{"formula": "thermal ALD of Mo on Mo(110) from MoOF4, then CH3OH", "case": "doses: 10 Pa for 2 s then 100 Pa for 10 s, with 5 s purges", "xc": "a mean-field microkinetic model on rev-vdW-DF2 (worse than guessing on published processes)", "remark": "this model missed its lab check; saturation is unsure, as dense layers rebuild the surface; no growth of Mo, with solid C favoured; that may be false, as this functional puts deposition too far uphill", "net Mo growth per cycle (400 °C) [atoms/nm²]": 0.098}